DFT results

According to r2SCAN+U, PbCd2Ni2O6 in C2/m has an electron mass (at 9° from [10−1]) of 0.25 m_e and an electron mass (across that direction) of 0.27 m_e. At the DFT-r2SCAN level, B₁₅CaK₇O₃₀Y₂ in #155 shows an electron mass (in the ab plane) of 0.66 m_e and an electron mass (along c) of 0.64 m_e. At the r2SCAN+rVV10 level, RbS₃Te in #2 shows an electron mass (at 6° from b) of 0.32 m_e, an electron mass (at 9° from [10−1]) of 0.63 m_e and an electron mass (at 7° from [1−11]) of 2.7 m_e. According to DFT-r2SCAN, K2BaPb3O8 in R3m has an electron mass (in the ab plane) of 0.37 m_e and an electron mass (along c) of 0.66 m_e. At the r2SCAN+rVV10 level, Ca5Bi3H in P63/mcm shows an electron mass (in the ab plane) of 2.9 m_e and an electron mass (along c) of 0.72 m_e. At the r2SCAN+rVV10 level, Cl₅InNp in #15 shows an electron mass (at 10° from c) of 15 m_e. According to DFT-r2SCAN, Ag₂F₆Hf in #136 has an electron mass (in the ab plane) of 0.61 m_e and an electron mass (along c) of 0.59 m_e. According to DFT-r2SCAN, CuAu-ordered GaAlN2 in P-4m2 has an electron mass (in the ab plane) of 0.25 m_e and an electron mass (along c) of 0.33 m_e. According to r2SCAN+rVV10, BaSnTe₂ in #14 has an electron mass (normal to the ab plane) of 0.19 m_e, an electron mass (along a) of 0.45 m_e and an electron mass (along b) of 2.7 m_e. At the DFT-r2SCAN level, KNaS in Pnma shows an electron mass (along c) of 0.31 m_e, an electron mass (along a) of 0.32 m_e and an electron mass (along b) of 0.34 m_e. According to r2SCAN+rVV10, Br₅CdKSr in #15 has an electron mass (along b) of 0.43 m_e, an electron mass (at 8° from [101]) of 0.45 m_e and an electron mass (at 3° from [10−1]) of 0.48 m_e. According to DFT-r2SCAN, Ba₂H₅Rh in #107 has an electron mass (in the ab plane) of 1.3 m_e and an electron mass (along c) of 0.65 m_e. At the r2SCAN+U+rVV10 level, VCl₃·6H₂O in #14 shows an electron mass (along b) of 24 m_e and an electron mass (at 2° from c) of 40 m_e. According to r2SCAN+rVV10, NaPSn in #156 has an electron mass (in the ab plane) of 0.25 m_e and an electron mass (along c) of 0.44 m_e. At the r2SCAN+rVV10 level, HgI₂O₂Pb₂ in #12 shows an electron mass (along b) of 0.43 m_e, an electron mass (normal to the bc plane) of 0.45 m_e and an electron mass (along c) of 0.60 m_e. According to DFT-r2SCAN, sodium antimonite (NaSbO₂) in #15 has an electron mass (at 4° from the normal to the bc plane) of 0.28 m_e, an electron mass (along b) of 0.48 m_e and an electron mass (at 4° from c) of 0.71 m_e.